Within r²SCAN, Cu₈In₂S₉ [No. 164] is found to have a density ρ of 4.77 g/cm³, a signed distance to the hull of all other phases (positive above) of 49 meV/atom, an E_coh of 3.68 eV atom⁻¹ and an electronic DOS g(E_F) of 0.52 per eV per atom.
Ta₅Al₃C [No. 193] was studied in PBE, where its density ρ equals 11.78 g/cm³, its signed distance to the hull of all other phases (positive above) equals 39 meV/atom, its E_coh equals 6.89 eV atom⁻¹ and its electronic DOS g(E_F) equals 0.33 per eV per atom.
Th₂Co₁₅Ni₂ [No. 166] was studied in r²SCAN, where its density ρ equals 9.87 g/cm³, its signed distance to the hull of all other phases (positive above) equals 18 meV/atom, its E_coh equals 4.92 eV atom⁻¹ and its electronic DOS g(E_F) equals 0.96 per eV per atom.
Zr₃Fe₂H₉ [No. 10] was studied in r²SCAN, where its density ρ equals 5.73 g/cm³, its E_coh equals 3.70 eV atom⁻¹ and its electronic DOS g(E_F) equals 0.181 per eV per atom.
In experiments on YBiTe3 (Bi2Te2S type, R-3m), the density is 6.78 g/cm³ (directly measured density). YBiTe₃ [No. 166] was studied in r2SCAN+rVV10, where its density ρ equals 6.47 g/cm³ and its signed distance to the hull of all other phases (positive above) equals 37 meV/atom.
Within r2SCAN+U, RbCoF4 [P4/mmm] is found to have a density ρ of 3.89 g/cm³ and a signed distance to the hull of all other phases (positive above) of 24 meV/atom.
In experiments on K2O (Fm-3m), the density is 2.32 g/cm³ (CaF2 type) and the cohesive energy is 2.73 eV per atom. Within r2SCAN+rVV10, antifluorite K2O [Fm-3m] is found to have a density ρ of 2.48 g/cm³ and an E_coh of 2.78 eV atom⁻¹.
Within r²SCAN, SrCo₂Ga₉ [No. 191] is found to have a density ρ of 6.75 g/cm³, a signed distance to the hull of all other phases (positive above) of 4 meV/atom, an E_coh of 3.38 eV atom⁻¹ and an electronic DOS g(E_F) of 0.13 per eV per atom.
KNaPtS₂ [No. 36] was studied in r2SCAN+rVV10, where its density ρ equals 4.88 g/cm³, its signed distance to the hull of all other phases (positive above) equals 9 meV/atom and its E_coh equals 3.92 eV atom⁻¹.
Within r2SCAN+U, MnCrGeO₆ [No. 33] is found to have a density ρ of 5.51 g/cm³ and a signed distance to the hull of all other phases (positive above) of 49 meV/atom.
CsCdP [P4/nmm] was studied in PBE, where its density ρ equals 4.89 g/cm³ and its E_coh equals 1.99 eV atom⁻¹.
Within r2SCAN+D4, AlSbO₃ [No. 148] is found to have a density ρ of 4.68 g/cm³ and a signed distance to the hull of all other phases (positive above) of -1 meV/atom.
Gd₂AgGa₃ [No. 156] was studied in r²SCAN, where its density ρ equals 8.20 g/cm³, its signed distance to the hull of all other phases (positive above) equals 34 meV/atom, its E_coh equals 3.84 eV atom⁻¹ and its electronic DOS g(E_F) equals 0.21 per eV per atom.
When YN (Fm-3m) is measured, the density is 5.89 g/cm³ (X-ray density) and the cohesive energy is 1197 kJ/mol (heats of formation). Within r2SCAN+rVV10, rock-salt yttrium nitride is found to have a density ρ of 5.87 g/cm³, a signed distance to the hull of all other phases (positive above) of -345 meV/atom and an E_coh of 6.61 eV atom⁻¹.
lanthanum tantalate (LaTaO₄) [No. 15] was studied in r²SCAN, where its density ρ equals 7.69 g/cm³, its signed distance to the hull of all other phases (positive above) equals -52 meV/atom and its E_coh equals 7.39 eV atom⁻¹.
Mn₃F₈ [No. 12] was studied in r2SCAN+U, where its density ρ equals 3.66 g/cm³ and its signed distance to the hull of all other phases (positive above) equals 29 meV/atom.
HfTaGaC [No. 186] was studied in PBE, where its density ρ equals 11.99 g/cm³, its signed distance to the hull of all other phases (positive above) equals -23 meV/atom, its E_coh equals 6.92 eV atom⁻¹ and its electronic DOS g(E_F) equals 0.26 per eV per atom.
Within PBE, CsFe2O3Cl [P6322] is found to have a density ρ of 3.31 g/cm³, a signed distance to the hull of all other phases (positive above) of 92 meV/atom and an E_coh of 4.44 eV atom⁻¹.
PbLuAuSe₃ [No. 12] was studied in rev-vdW-DF2, where its density ρ equals 8.40 g/cm³ and its signed distance to the hull of all other phases (positive above) equals 68 meV/atom.
sulvanite-type copper tantalum sulfide was studied in r²SCAN, where its density ρ equals 5.01 g/cm³, its signed distance to the hull of all other phases (positive above) equals -64 meV/atom and its E_coh equals 4.65 eV atom⁻¹.
Mg₃VO₄ [No. 11] was studied in r²SCAN, where its density ρ equals 4.13 g/cm³, its signed distance to the hull of all other phases (positive above) equals 11 meV/atom and its E_coh equals 5.43 eV atom⁻¹.
Within r²SCAN, RhZn₂ [No. 62] is found to have a density ρ of 9.57 g/cm³, a signed distance to the hull of all other phases (positive above) of 9 meV/atom, an E_coh of 3.21 eV atom⁻¹ and an electronic DOS g(E_F) of 0.32 per eV per atom.
Within PBE, Cs₂Ge₂SiSe₅ [No. 113] is found to have a density ρ of 3.69 g/cm³, a signed distance to the hull of all other phases (positive above) of 19 meV/atom and an E_coh of 3.35 eV atom⁻¹.
In the lab, Tm(OH)3 (P63/m) shows a density of 6.28 g/cm³. Within optB86b-vdW, thulium hydroxide (Tm(OH)₃) [No. 7] is found to have a density ρ of 5.40 g/cm³ and a signed distance to the hull of all other phases (positive above) of 22 meV/atom.